Simulation summary

- Zn5Hg3S3Se5 [P3m1]: HSE06 theoretical largest gap near E_F 0.878 eV, theoretical energy of the lowest unoccupied state relative to the highest occupied state 0.878 eV
- VNi2PO7 [Cm]: HISS theoretical largest gap near E_F 4.558 eV, theoretical energy of the lowest unoccupied state relative to the highest occupied state 4.558 eV, largest on-site spin moment 1.787 μ_B
- LiScPdGe [F-43m]: HSE06 theoretical largest gap near E_F 0.795 eV, theoretical energy of the lowest unoccupied state relative to the highest occupied state 0.795 eV
- Cu2Sr5O8 [I4/mmm]: HSE06 theoretical largest gap near E_F 1.961 eV, theoretical energy of the lowest unoccupied state relative to the highest occupied state 1.961 eV
- Al2Cs2P2S [C2/m], Va_S⁰, 35-atom simulation cell: r2SCAN+rVV10 theoretical largest gap near E_F 1.302 eV, theoretical energy of the lowest unoccupied state relative to the highest occupied state 1.302 eV
- Cd2HgZn2S5 [Cm], neutral Zn vacancy (site 2 of 2), 30-atom cell: PBEsol+D3 theoretical largest gap near E_F 1.158 eV, theoretical energy of the lowest unoccupied state relative to the highest occupied state 0.000 eV
- Al7NAs6 [R3], Si_Al (site 1 of 3), 1 out of 21: AK13 theoretical largest gap near E_F 2.109 eV, theoretical energy of the lowest unoccupied state relative to the highest occupied state 0.000 eV
- NaGaBr4 (sodium tetrabromogallate) [Pnma]: r²SCAN theoretical largest gap near E_F 4.137 eV, theoretical energy of the lowest unoccupied state relative to the highest occupied state 4.137 eV
- brownmillerite In2Sr2O5, K_Sr, 12.5% K doping: HSE06 (remark: doubtful: a missing or small moment may come from starting with too little spin, or none) theoretical largest gap near E_F 2.364 eV, total spin moment per cell 0.000 μ_B, largest on-site spin moment 0.000 μ_B
- GdTaO4 [P2/c], Re substituting for Ta, 1 in 4: PBEsol theoretical largest gap near E_F 2.173 eV, theoretical energy of the lowest unoccupied state relative to the highest occupied state 0.465 eV
- CdMg2Se2Te [Cm]: HSE06 theoretical largest gap near E_F 2.773 eV, theoretical energy of the lowest unoccupied state relative to the highest occupied state 2.773 eV
- PbTiO3 (lead titanate) [P21/m], Bi_Pb, 1 out of 6: DD-RSH-CAM theoretical largest gap near E_F 2.447 eV, theoretical energy of the lowest unoccupied state relative to the highest occupied state 1.912 eV, total spin moment per cell 1 μ_B, largest on-site spin moment 0.178 μ_B
- AuAsS4 [P-1], Ge_As, 16.7% Ge doping: HSE06+D3(BJ) theoretical largest gap near E_F 1.290 eV
- Sn2HfS3Se3, nanosheet: HSE06 theoretical largest gap near E_F 1.294 eV, theoretical energy of the lowest unoccupied state relative to the highest occupied state 1.294 eV
- MoLi2OF5 [Cm], Mo_Li⁰, 27-atom simulation cell: PBEsol theoretical largest gap near E_F 2.935 eV, theoretical energy of the lowest unoccupied state relative to the highest occupied state 0.000 eV
- ordered Ge0.75Si0.25 [P3]: HSE06 theoretical largest gap near E_F 0.741 eV, theoretical energy of the lowest unoccupied state relative to the highest occupied state 0.741 eV
- ZnCdMgTe3 [Imm2]: r²SCAN theoretical largest gap near E_F 1.786 eV, theoretical energy of the lowest unoccupied state relative to the highest occupied state 1.786 eV
- SnGe5Te6 [Pm], Va_Ge⁰ (site 1 of 3), 24-atom simulation cell: HSE06 theoretical largest gap near E_F 0.665 eV, theoretical energy of the lowest unoccupied state relative to the highest occupied state 0.000 eV
- TaS2H [R3m], Va_S⁰ (site 2 of 2), 28-atom simulation cell: rev-vdW-DF2 theoretical largest gap near E_F 0.731 eV, theoretical energy of the lowest unoccupied state relative to the highest occupied state 0.731 eV
- monoclinic zinc tungstate, Ge_W, 1 out of 4: DD-RSH-CAM (remark: doubtful) theoretical largest gap near E_F 4.239 eV
- PbPdTh [F-43m]: B3LYP+SOC theoretical largest gap near E_F 0.671 eV, theoretical energy of the lowest unoccupied state relative to the highest occupied state 0.671 eV
- WO3 (tungsten trioxide) [P212121], Mo_W, 1 out of 8: HISS (remark: doubtful: the cells may differ in a second way, such as a distortion that only some of them made, so their differences needn't come from the stated change) theoretical largest gap near E_F 3.558 eV, theoretical energy of the lowest unoccupied state relative to the highest occupied state 3.558 eV; vs observed: undoped WO3 (P21/c): band gap 2.75 eV (crystalline)
- Rb2MgZnF6 [P4/mmm], B substituting for Zn, 1 in 4: HSE06 theoretical largest gap near E_F 6.674 eV, theoretical energy of the lowest unoccupied state relative to the highest occupied state 0.000 eV
- BeCu2SiSe4 [I-42m], As substituting for Se, 5% As: PBEsol (remark: doubtful: the moment doesn't fit the electron count, so bands are partly filled on this k-mesh) theoretical largest gap near E_F 0.449 eV, theoretical energy of the lowest unoccupied state relative to the highest occupied state 0.000 eV